First-principles data

reaction SiH3N(CH3)2* → SiH2N(CH3)2* + H* on Si-terminated IrSi(011) (axes b < a < c) precovered with 3.8 N(CH3)2 per nm², 1.57 nm² surface supercell; optB88-vdW//rev-vdW-DF2 (remark: the same calculation in rev-vdW-DF2 missed its lab check on clean surfaces' barriers; the layer rearranges into a higher form than its reference, and a lower one may exist; any barrier to entering the layer is left out); Ea,app (from the gas-phase reactant) -0.31 eV
zinc-blende GaAs [F-43m], Ga on As's site next to a vacancy of As, charge -1, atom: Ga with 4 Ga at 2.34 to 2.42 Å, part of the defect; PBEsol ΔSCF on r2SCAN geometries (remark: such values missed their lab check, which had only other elements; one k-point can split like atoms by about 0.3 eV); Ga 2p XPS chemical shift relative to the defect-free host -1.58 eV
non-crystalline In-Ga oxide of metal composition In:Ga = 1:5, O atom (bonded to 1 In and 2 Ga at 1.82 to 2.13 Å), quenched structure 4, no defects; HSE06 on r2SCAN geometries (remark: such values missed their lab check; a learned potential made the glass); oxygen-17 quadrupolar coupling C_Q 5.16 MHz
reaction Rh(Me-amd)(CO)2* → Rh(CO)2* + Me-amd* on Rh(111) precovered with 5.7 NH per nm², 1.57 nm² cell, Me-amd: N,N'-dimethylacetamidinate; rev-vdW-DF2 (remark: this method missed its lab check on clean surfaces' barriers; the barrier may be too high, as the path starts above the reactants' lowest state; it binds differently on the clean surface); change in transition-state energy from the clean surface, with both energies relative to the gas 1.42 eV
orthorhombic (Pca2_1) Hf0.5Zr0.5O2(001) ferroelectric capacitor with W(110) electrodes at zero bias, 8 cation planes thick, ordered alloy, bcc W strained to fit the film, abrupt single-domain model, polarization counted from cubic fluorite, with Zr in place of all the outermost cations at its top interface, polarized toward the top interface; HSE06 band edges on the r2SCAN+rVV10 line-up (remark: this method missed its lab check); conduction-band offset from the electrode Fermi level (P away from the interface) 1.99 eV; electron Schottky barrier height with polarization pointing toward the interface 2.53 eV; hole injection barrier at the electrode from which the polarization points away 3.78 eV; φBp at the interface where P points from the film into the electrode 3.24 eV
non-crystalline In-Ga oxide of metal composition In:Ga = 1:1, In atom (bonded to 4 O at 2.05 to 2.13 Å), quenched structure 5, no defects; HSE06 on r2SCAN geometries (remark: such values missed their lab check, which had only other elements; a learned potential made the glass); ¹¹⁵In NQCC (C_Q) 238 MHz
amorphous form of InGaZnO4, O atom (bonded to 1 In, 1 Ga and 1 Zn; 3.81 Å from the defect) at an O vacancy with one H 2.7 Å away (charge -1; as H on metal; the missing O was bonded to 1 In and 3 Zn; the metals nearest to the vacant site are In at 1.4 Å, Zn at 2.2 Å, Zn at 2.4 Å, Zn at 3.0 Å and In at 3.2 Å); LAK on r2SCAN geometries (remark: such values missed their lab check; a learned potential made the glass; metals trap two of the electrons, and in HSE06 such forms are almost never as stable as charge +1; includes a lasting rearrangement of the glass; the sign means little, as η is near 1); oxygen-17 quadrupolar coupling C_Q -3.87 MHz
bare Al(111), ordered monolayer of the phosphonic acid C10H6F17O3P (R-PO(OH)2 → RPO3* + H2, R = 1H,1H,2H,2H-perfluorodecyl), 2.42 molecules per nm², 1 per cell; rev-vdW-DF2 (remark: this kind of calculation missed its lab check; such tilts were far too large); angle between the chain axis and the surface normal 52 degrees
pristine (-111) facet of m-HfO2, one impact of a neutral 50 eV Ar atom, at 75° polar incidence onto a 0 K slab, trajectory passing 1.67 Å from Hf 0.9 Å below the top and 1.94 Å from O 0.4 Å below the top; r2SCAN molecular dynamics (remark: not checked against measurements; the error in the total energy is over a tenth of the energy lost; one trajectory, not a mean); kinetic energy of the reflected argon atom 47.40 eV; retained energy fraction of reflected Ar 94.8 %
1L InS (GaSe type) on polar 1L Ga2Se3 (α-In2Se3 type), 1×1 on 1×1 cells, the polar layer strained to fit, as the polar layer's dipole switches from away from GaSe-type InS to toward it; optB86b-vdW (remark: not checked against measurements); electrostatic potential step change, top minus bottom vacuum 2.038 V; change in the mean electrostatic potential at GaSe-type InS's atoms relative to the polar layer's 0.977 V
Ti3SiC2 [P63/mmc], Cd migration by the vacancy mechanism, on Si's site, paired with a vacancy of Si; optB86b-vdW on r2SCAN geometries (remark: the same calculation in r2SCAN missed its lab check); activation energy for diffusion with a frozen-in vacancy concentration 0.80 eV
gaseous MoCl4I, name: tetrachloroiodomolybdenum; binary-encounter-Bethe (BEB) theory on G0W0 levels//ωB97X-D3(BJ) (remark: not checked against measurements); electron-impact total ionization cross section (TICS) at 10 eV 0.0649 Å²; electron-impact total ionization cross section (TICS) at 12 eV 1.08 Å²; electron-impact total ionization cross section (TICS) at 15 eV 4.57 Å²; electron-impact total ionization cross section (TICS) at 20 eV 10.7 Å²; electron-impact total ionization cross section (TICS) at 30 eV 18.2 Å²; electron-impact total ionization cross section (TICS) at 50 eV 23.5 Å²
ligand redistribution WH(O)2Cl(g) + BH3(g) → WH2(O)2(g) + BH2Cl(g); collision-limit rate theory on PBE0-D3(BJ)//ωB97X-D3(BJ) (remark: not checked against measurements; no saddle was found, and the real rate may be far lower; the pair may be trapped as a complex); common logarithm of an upper bound on the second-order rate coefficient in cm³ molecule⁻¹ s⁻¹ at 100 °C in the infinite-pressure limit -16.3; common logarithm of an upper bound on the second-order rate coefficient in cm³ molecule⁻¹ s⁻¹ at 200 °C in the infinite-pressure limit -14.7; common logarithm of an upper bound on the second-order rate coefficient in cm³ molecule⁻¹ s⁻¹ at 300 °C in the infinite-pressure limit -13.7; common logarithm of an upper bound on the second-order rate coefficient in cm³ molecule⁻¹ s⁻¹ at 400 °C in the infinite-pressure limit -13.0
uncovered, distorted (100) face of TaN in its cubic phase, surface N atom (bonded to 4 Ta, and to Zr of the adsorbate; 0.2 Å above the adsorbate-free surface's top heavy atom) beside intact adsorbed Zr(NEtMe)4, areal coverage of 0.65 per square nanometer; r2SCAN on r2SCAN+rVV10 geometries (remark: the thin slab distorts; the surface is metastable, as it has a lower form); Bader charge on N in the ground state -1.68 e; Bader charge on core-ionised N, counting the hole's positive charge -1.42 e
HCOOH* → HCOO* + H* on Ru(0001) precovered with 2.0 CH2CHCHCH2/nm², 1.02 nm² surface supercell; harmonic transition-state theory on RPBE//rev-vdW-DF2; log10 of the forward rate constant in s⁻¹ at 200 °C 12.7; log10 of the forward rate constant in s⁻¹ at 300 °C 12.8; log10 of the forward rate constant in s⁻¹ at 400 °C 12.9; log10 of the site-normalized backward rate constant in s⁻¹ at unit coverages, 300 °C 4.9
amorphous In-Ga oxide (In:Ga = 1:2), O atom (neighbours Ga at 1.86 Å (which has 4 O), Ga at 1.88 Å (4 O), In at 2.10 Å (6 O); 2.23 Å from the defect) at an O vacancy (charge 0; the missing O was bonded to 3 In and 1 Ga; nearest metals In at 1.7 Å, Ga at 2.1 Å, In at 2.3 Å, In at 2.4 Å and Ga at 3.0 Å), 1 eV broadening, energy scale calibrated to ZnO's measured peak; LAK with a full core hole on r2SCAN geometries (remark: such values missed their lab check; a learned potential made the glass); oxygen K-edge XAS onset (0.25 Mb cross-section threshold) 532.50 eV; center of gravity of the O K-edge absorption from 528 to 548 eV 538.83 eV; 1st peak energy in O K-XANES (of 3 peaks) 534.9 eV; O K-edge XAS peak position (peak 2 of 3) 538.7 eV; photon energy at the 3rd of 3 O K-edge absorption maxima 546.2 eV
amorphous SrTiO3 network, reaction Ti-O + NH3 → Ti-NH2 + H-O of one molecule with one Ti-O bond, single representative site, bond length 1.78 Å, nearest neighbors 4 O for the attacked Ti and 1 Ti and 3 Sr for the leaving O, whose other bonds lie at 99°, 108° and 133° to the breaking bond; r2SCAN+rVV10 (remark: this method missed its lab check on reaction energies; a learned potential made the glass; other bonds change too; the search is unsure in glasses with a metal; the attacked bond doesn't fully break); free energy change of the reaction at 25 °C with every gaseous species at 1 bar 1.99 eV; free energy change of the reaction at 400 °C with every gaseous species at 1 bar 2.64 eV; free energy change of the reaction at 900 °C with every gaseous species at 1 bar 3.47 eV
amorphous 1:3:6 indium-gallium-zinc oxide, Zn atom (bonded to 4 O; 3.95 Å from the defect) at interstitial H (charge -1; as a hydroxyl; nearest metals Zn at 2.6 Å, Zn at 2.6 Å, Zn at 2.6 Å, Ga at 2.6 Å and Zn at 2.8 Å); LAK on r2SCAN geometries (remark: such values missed their lab check; a learned potential made the glass; it may ionize in a larger cell; metals trap two of the electrons, and in HSE06 such forms are almost never as stable as charge +1; includes a lasting rearrangement of the glass); ⁶⁷Zn NMR quadrupolar coupling parameter C_Q -25.8 MHz
InN(000-1) with adsorbed H, reaction GaCH3(g) + H* → GaH(CH3)* (insertion in a surface bond) at a surface N atom, 75% H coverage of the top-layer atoms, lateral cell area 1.30 nm²; HSE06-D3(BJ)//r2SCAN+rVV10 (remark: not checked against measurements); adsorption energy before reaction, E(adsorbed) − E(separated) -1.63 eV; reaction energy with the separated reactants as the zero of energy, to the product -1.38 eV
H2 adsorbed on Ir(111) precovered with 7.8 NH per nm², 1.03 nm² cell; rev-vdW-DF2 (remark: this method missed its lab check on clean surfaces; the layer rearranges into a lower form than its reference); adsorption energy E_ads (negative = bound) -0.11 eV; change in adsorption energy relative to the clean surface (positive = weaker binding) -0.07 eV
O-doped Ge (Fd-3m, 6.8×10²⁰ cm⁻³, 1.56 at.% substitutional O), periodic array of neutral dopants, at the undoped r2SCAN lattice, site symmetry mm2, no spin-orbit coupling, conduction band edge taken at L; r²SCAN (remark: not checked against measurements; another form is close in energy, and other methods may prefer it; its carriers are neither clearly free nor bound); ΔE_CBM (doped minus undoped, host cores aligned) 0.062 eV; unfolded spectral weight of the conduction band minimum 79 %; oxygen character of the conduction band edge 0.3 %
B4C [Cm], interstitial K, in the growth that favours it most, with chemical potentials relative to the elements of -0.59 eV for K; r2SCAN with HSE06 band edges (remark: a lower state may be missing; not checked against measurements); formation energy in the +1 charge state with the Fermi level at the valence band maximum 8.90 eV; formation energy in the 0 charge state with the Fermi level at the valence band maximum 11.50 eV; defect formation energy at mid-gap 10.80 eV
β-Si3N4(0001) with NH2 and NH coverages of 6.0 and 6.0 nm⁻², band of the Si-N stretch of NH2 bonded to Si (mixed with the motion of the slab's own bonds; 7 modes per cell) at the reacting site before the step N-H* + HfI4 → N-HfI3* + HI, 1.5 nm² supercell; rev-vdW-DF2 (remark: not checked against measurements); IIR per cell (E ⊥ surface) 140 km/mol
the reaction Al(N(CH3)2)Cl* → AlCl* + N(CH3)2* on Al-terminated NiAl(100); RPBE//rev-vdW-DF2; barrier height from the adsorbed reactant to the transition state 0.78 eV